Calculated properties

[ωB97M-V//ωB97X-D3(BJ)] the gas-phase dissociation BCl2(OtBu)⁺ → BCl2⁺ + OtBu (remark: not checked against measurements): 0 K dissociation energy = 2.98 eV
[ωB97M-V//ωB97X-D3(BJ)] breakup of the free negative ion SnH(NH2)⁻ into Sn(NH2)⁻ and H fragments (remark: not checked against measurements): 0 K dissociation energy = 2.67 eV
[ωB97M-V//ωB97X-D3(BJ)] the gas-phase dissociation HfEtCl3⁺ → HfCl3 + C2H5⁺ (remark: not checked against measurements): 0 K dissociation energy = 2.10 eV
[ωB97M-V//ωB97X-D3(BJ)] gas-phase dissociation AuMe(C2H4)⁻ → Au(C2H4) + CH3⁻ (remark: not checked against measurements): 0 K dissociation energy = 3.32 eV
[ωB97M-V//ωB97X-D3(BJ)] the gas-phase dissociation ZnH(NEt2)⁻ → ZnH + NEt2⁻ (remark: not checked against measurements; the ion is at best metastable): 0 K dissociation energy = 2.00 eV
[ωB97M-V//ωB97X-D3(BJ)] gas-phase dissociation Sn(OH)(acac)⁺ → Sn(acac) + OH⁺, acac: acetylacetonato (remark: not checked against measurements): 0 K dissociation energy = 8.94 eV
[ωB97M-V//ωB97X-D3(BJ)] gas-phase dissociation Si(tBu)Cl3⁺ → Si(tBu)Cl2⁺ + Cl (remark: not checked against measurements): 0 K dissociation energy = 2.34 eV
[ωB97M-V//ωB97X-D3(BJ)] gas-phase dissociation NHEt⁻ → NEt + H⁻, parent molecule: ethylaminyl radical (remark: not checked against measurements): 0 K dissociation energy = 3.40 eV